Calculated properties

| Formula | Space group | Case | Theory | on-site force constant of Fe along the softest direction [eV/Å²] | Intermediate principal on-site spring constant k_mid of iron [eV/Å²] | Maximum principal value of the onsite force-constant tensor Φii of the iron atom [eV/Å²] |
|---|---|---|---|---|---|---|
| wurtzite ZnO | P63mc | interstitial Fe, charge +2, 4 unpaired electrons | DFT (r2SCAN) | 8.2 | 9.3 | 18.0 |
| 4H-SiC | - | Fe_{C} center, 4H polytype, quasi-cubic (k) C site, charge +1, 1 unpaired electron, Fe relaxed off the site, like an interstitial beside a vacancy | DFT (r2SCAN) | 9.8 | 21.1 | 29.0 |